compound, space group, system, functional, remark, bond length d of the most stretched Ru–Ru pair at a tensile strain of 17.5% [Å]
cubic Ru (ruthenium), "Fm-3m, cubic", "under uniaxial tension along [221], all other stress components relaxed", r2SCAN, past the first instability in r2SCAN, 3.147